Calculated properties

a single Mo adatom on the Cu(100) surface whose outermost layer is one-quarter Zr was studied in r²SCAN+rVV10 (remark: functionals disagree on its spin; the added element's arrangement is assumed), where its nearest-neighbor Cu distance at the saddle point of the minimum-barrier hop equals 2.37 angstrom, its saddle-point height over the outermost atom of the clean surface, lowest-energy hopping path equals 1.26 angstrom, its Bader charge at the transition state for the most favourable hop equals -0.43 e and its absolute Hirshfeld spin moment of the adatom at the saddle point of the easiest hop equals 0.00 μ_B.